DFT results

AM05 run on NaCrSe2 (R-3m), neutral Na vacancy, 28-atom cell finished: cell spin magnetic moment = 20.01 μB, maximum local spin moment = 3.003 μB
DFT-PBE run on MgZn4SSe4 (R3m), B substituting for Zn (site 2 of 4), 1 in 12 (remark: doubtful) finished: cell spin magnetic moment = 0.286 μB, maximum local spin moment = 0.063 μB
DFT-PBE run on InGaZnO4 (R3m, #160), cadmium at the gallium position (CdGa), 1 in 4 (remark: doubtful) finished: cell spin magnetic moment = 0.972 μB
DFT (LDA) run on InGaPAs (Cm, #8), neutral phosphorus self-interstitial (P_i), 36-atom cell (remark: doubtful: the moment doesn't fit the electron count, so bands are partly filled on this k-mesh) finished: cell spin magnetic moment = 0.750 μB, maximum local spin moment = 0.286 μB
BLYP run on ordered Sc0.5In0.5N (R-3m, #166), neutral vacant scandium site (VSc), 32-atom cell (remark: doubtful) finished: cell spin magnetic moment = 0.283 μB, maximum local spin moment = 0.052 μB
DFT-PBEsol run on GaAlN2 (P3m1), neutral N vacancy (next to 3 Al and 1 Ga), 36-atom cell finished: cell spin magnetic moment = 0.998 μB, maximum local spin moment = 0.163 μB
DFT (r2SCAN) run on BaSrTi2O6 (Pm), Fe substituting for Ti, 1 in 8 finished: cell spin magnetic moment = 4 μB, maximum local spin moment = 3.101 μB
DFT (LDA) run on ordered Al0.5Ga0.5P (P-4m2, #115), iron at the aluminum position (FeAl), 25% Fe (remark: doubtful: the moment doesn't fit the electron count, so bands are partly filled on this k-mesh) finished: cell spin magnetic moment = 0.568 μB, maximum local spin moment = 0.438 μB
DFT-PBEsol run on Na3AlGeSe (Cc), neutral Na vacancy (6-fold site), 24-atom cell finished: cell spin magnetic moment = 1 μB, maximum local spin moment = 0.081 μB
DFT-PBE run on willemite-II Si3N4 (I-43d, #220), indium at the silicon position (InSi), 1 in 12 (remark: doubtful) finished: cell spin magnetic moment = 0.006 μB, maximum local spin moment = 0.000 μB
DFT-PBE run on thenardite (Na2SO4) (Fddd), V substituting for S, 25% V finished: cell spin magnetic moment = 1 μB, maximum local spin moment = 0.214 μB
revPBE run on K3Mo2O7I (P6_3/mmc, #194), niobium at the molybdenum position (NbMo), 1 in 4 finished: cell spin magnetic moment = 1 μB, maximum local spin moment = 0.468 μB
PBEsol+U run on MnS (R-3m, #166), antimony at the manganese position (SbMn), 1 in 14 finished: cell spin magnetic moment = 4.01 μB, maximum local spin moment = 4.494 μB
r²SCAN+D3(BJ) run on WSeS (P-6m2, #187), neutral vacant tungsten site (VW) (next to 3 S and 3 Se), 36-atom cell (remark: doubtful) finished: cell spin magnetic moment = 0.226 μB, maximum local spin moment = 0.049 μB
LDA (VWN) run on ordered In0.5Ga0.5S (P-3m1, #164), arsenic at the sulfur position (AsS) (next to 3 Ga), 25% As (remark: doubtful) finished: cell spin magnetic moment = 0.169 μB, maximum local spin moment = 0.040 μB
DFT (LDA) run on HfZr2TiO8 (Cmmm, #65), phosphorus at the oxygen position (PO) (next to 1 Hf and 2 Zr), 1 in 16 finished: cell spin magnetic moment = 1 μB, maximum local spin moment = 0.257 μB